DFT results

AlCu [C2/m, No. 12], Cu-site W, Cu site with multiplicity 2 and Wyckoff letter a, axes chosen so that β = 125° by RPBE (remark: not checked against measurements) → E$_{f}$ − E$_{f}$,min for W sites, Cu-rich limit bounded by zero native defect formation energy 0.68 eV, E$_{f}$ − E$_{f}$,min for W sites, Al-rich limit bounded by zero native defect formation energy 0.68 eV, relative formation energy of W (most stable site = 0) at chemical potentials midway between the two limits 0.68 eV